Calculations on a Si dangling bond (backed by one Ge, one O and one Si) near the interface of HfO2/SiO2 on Si0.5Ge0.5(001) strained to Si (0.7 Å into the Si0.5Ge0.5 from interface 1, the upper (001) face of Si0.5Ge0.5 against SiO2, total charge 0, reaction: Si• + H2O → Si-OH + H) with RPBE (remark: one path at one site in one model; the released atom ends up bonded, not free; r2SCAN's zero-point terms may not suit the hybrids; not checked against measurements) yield a transition-state energy, E$_{TS}$, with the bare neutral dangling bond and H$_{2}$O in the gas phase as the energy zero of 0.79 eV.
Calculations on a Si dangling bond back-bonded to three Si atoms near the Si$_{2}$N$_{2}$O/Si(001) interface (1.0 Å into the Si from interface 2, total charge 0, reaction: Si• + H2O → Si-OH + H) with LC-ωPBE (remark: one path at one site in one model; the bonds that change differ from those named; the released atom ends up bonded, not free; not checked against measurements) yield a transition-state energy, E$_{TS}$, with the bare neutral dangling bond and H$_{2}$O in the gas phase as the energy zero of 1.58 eV and a final-state energy on the reaction path, measured from the unreacted neutral dangling bond and isolated H$_{2}$O of -0.01 eV.